DD-PBE0 on HSE06 geometries run on A-type La2O3, Sr incorporated on the La sublattice next to Hf incorporated on the La sublattice, charge +1, spin 1/2, about C1 symmetry, nucleus: Sr with 6 O at 2.41 to 2.76 Å, part of the defect, 5.46 Å from the atom with the most spin (remark: a lower, rearranged state exists) finished: ⁸⁷Sr QCC (eQV_zz/h) = 78.6 MHz, local spin population from Voronoi analysis = 0.000 electrons
r²SCAN run on a-In-Ga-O (cation ratio In:Ga = 2:1), O atom (bonded to 3 In and 1 Ga; 2.47 Å from the defect) at interstitial H (charge -1; as H on metal; nearest metals In at 1.8 Å, In at 2.0 Å, In at 2.1 Å, Ga at 3.2 Å and In at 3.5 Å) (remark: not checked against measurements; a learned potential made the glass; usually not the lowest form at this charge; without the cell's charged background, about 0.2 eV higher per unit of positive charge; with the core hole its sign may differ) finished: initial-state ΔBE(O 1s) vs. the O mean in the defect-free film = 0.20 eV, O 1s BE shift (initial state only, same atom, defective minus pristine) = -0.02 eV
harmonic transition-state theory on optB88-vdW//rev-vdW-DF2 run on CH3N(CH3)CH2CH(O)N(CH3)CH3* → CH3N(CH3)CH2CHN(CH3)CH3* + O* on Co(0001) (remark: the same calculation in rev-vdW-DF2 missed its lab check on barriers) finished: log10 k_fwd (s⁻¹) at 200 °C = 7.7, log10 k_fwd (s⁻¹) at 300 °C = 8.7, log10 k_fwd (s⁻¹) at 400 °C = 9.4, log10 of the backward rate constant in site⁻¹ s⁻¹ at 300 °C and unit coverages = 6.9
PBEsol on rescaled r2SCAN geometries run on Rh (Fm-3m), freestanding 3.08 nm (111) film, 14 atomic layers, with 8 O atoms/nm² adsorbed in an ordered layer on the top face, 300 K, current along [10-1] (remark: not checked against measurements) finished: G_ball/W = 61.2 G₀/nm, Sharvin conductance per unit cross section GSh/A = 1.55 ×10¹⁵ S/m², per-area ballistic conductance ratio (G/A)/(G/A)_bulk = 0.667, (σ/τ)/(σ/τ)_bulk at equal constant τ = 0.472